Simulation summary

ordered Hf0.5Zr0.5O2 in Pc, monoclinic, Y–N defect pair (YHf–NO), polar orthorhombic phase, Hf and Zr in alternate (001) planes, charge 0, at a 3-fold site of O, C1 symmetry
functional: PBEsol at r2SCAN's lattice
N-O bond distance at the defect site: 1.506 Å

hexagonal La2O3 in P-3m1, N on O's site next to Si on La's site, charge +3, at a 4-fold site of O, C1 symmetry
functional: RPBE at r2SCAN's lattice
N-O bond distance at the defect site: 1.379 Å
mean separation of the defect's silicon atom from 3 neighbouring oxygen atoms: 1.652 Å

hafnia (HfO2) in Pca21, orthorhombic, N atom occupying an O lattice site (NO), charge +2, at a 3-fold site of O, C1 symmetry
functional: HSE06 at r2SCAN's lattice
N-O bond distance at the defect site: 1.381 Å